{"compound": "Pd5NiGe4", "space_group": "Pm", "system": "+0.75% uniaxial strain along [100]", "method": "DFT-r2SCAN", "volume [Å³ per atom]": 16}
{"compound": "C2H6Se6", "space_group": "P21/c", "system": "-0.5% uniaxial strain along [010]", "method": "PBE0", "computed Eg (direct) [eV]": 2.086}
{"compound": "La6 O2 Sn3", "space_group": "No. 139", "system": "ε_biax = +0.8% in the (001) plane", "method": "BEEF-vdW", "volume [Å³ per atom]": 30}
{"compound": "Pd1 Pt5 Ta4", "space_group": "No. 123", "system": "+3% uniaxial strain parallel to [100]", "method": "DFT-r2SCAN", "c-axis length [Å]": 19.99, "mass per unit volume [g/cm3]": 18.55, "average nearest-neighbor distance [Å]": 2.784, "minimum first-shell distance around Pd [Å]": 2.794, "maximum distance from Pd to its first-shell neighbors [Å]": 2.894, "mean transverse normal strain [%]": -0.861}
{"compound": "Au3 Cu3 Pt2", "space_group": "No. 10", "system": "P2/m site ordering, fraction of unlike pairs = 53%", "method": "DFT-PBEsol", "volume [Å³ per atom]": 15}
{"compound": "Sr3WO6", "space_group": "C2/m", "method": "MVS", "computed VBM–CBM gap [eV]": 3.7}
{"compound": "PbZnTe2", "space_group": "I-42d", "method": "DFT-r2SCAN", "formation energy [eV atom⁻¹]": -0.4}
{"compound": "Al1 B1 N4 Y2", "space_group": "No. 187", "method": "DFT-HSE06", "density of states within about 0.2 eV of the Fermi energy [states/eV per atom]": 0.379}
{"compound": "WZnAl2", "space_group": "Pmm2", "method": "DFT-PBEsol", "volume [Å³ per atom]": 15}
{"compound": "In2 Mg3 Pt2", "space_group": "No. 166", "method": "r²SCAN+rVV10", "volume [Å³ per atom]": 19}
{"compound": "Sn3ZrSSe7", "space_group": "Cm", "method": "DFT-HSE06", "computed VBM–CBM gap [eV]": 0.6}
{"compound": "As2 Cs1 Mg4 Sb1", "space_group": "No. 123", "method": "DFT (LDA)", "minimum optical phonon frequency ω_min at the Γ point (imaginary modes negative) [1/cm]": 44.40}
{"compound": "BaPtCdGa2", "space_group": "I-4m2", "system": "-2.25% uniaxial strain along [110]", "method": "r²SCAN-L", "density of states within about 0.2 eV of the Fermi energy [states/eV per atom]": 0.641}
{"compound": "Br1 F3 O2 Ru2", "space_group": "No. 5", "method": "r²SCAN+rVV10", "mass per unit volume [g/cm3]": 5.143, "average nearest-neighbor distance [Å]": 1.984, "unit-cell parameter a [Å]": 4.876, "cell parameter along the b axis [Å]": 10.11, "c-axis length [Å]": 4.891, "conventional-cell β [deg]": 96.16}
{"compound": "Hf2 S5 Sn1 Te1", "space_group": "No. 156", "system": "ε_biax = +4.5% in the (0001) plane", "method": "rev-vdW-DF2", "volume [Å³ per atom]": 25}
{"compound": "Ag1 Cd2 Ga1 O4", "space_group": "No. 42", "method": "SCAN+rVV10", "density of states within about 0.4 eV of the Fermi energy [states/eV per atom]": 0.253}
{"compound": "Mg1 O3 V1", "space_group": "No. 63", "system": "ε_biax = -1% in the (010) plane", "method": "DFT-HSE06", "magnetization M [μB per atom]": 0.2}
{"compound": "Ag2 Ga1 Ge1 O6 Y1", "space_group": "No. 5", "method": "DFT-HSE06", "minimum first-shell distance around Ge [Å]": 1.866, "maximum distance from Ge to its first-shell neighbors [Å]": 1.965}
{"compound": "HfNbSnS6", "space_group": "P312", "method": "SCAN+rVV10", "density of states within about 0.4 eV of the Fermi energy [states/eV per atom]": 0.230}
{"compound": "Sn9Si7", "space_group": "P3m1", "system": "at 2 GPa", "method": "HSEsol", "density of states within about 0.4 eV of the Fermi energy [states/eV per atom]": 0.110}
{"compound": "HfNiGa", "space_group": "P-62m", "system": "+1.5% biaxial strain in the (0001) plane", "method": "DFT-r2SCAN", "strain along the (0001) plane normal [%]": -1.482}
{"compound": "Co4 Fe1 Zr1", "space_group": "No. 216", "system": "ε_biax = -1.2% in the (001) plane", "method": "DFT-HSE06", "magnetization M [μB per atom]": 1.5}
{"compound": "SrBiPO6", "space_group": "P312", "method": "SevenNet-0 (machine-learned potential)", "Voigt–Reuss–Hill shear modulus [GPa]": 37.19, "Hill-averaged Young's modulus [GPa]": 98.10, "C11 [GPa]": 189.2, "C12 [GPa]": 109.8, "C13 [GPa]": 48.46, "C33 [GPa]": 98.04}
{"compound": "Bi1 Pd1 Pt2 Te1", "space_group": "No. 11", "method": "WC", "computed VBM–CBM gap [eV]": 0.0}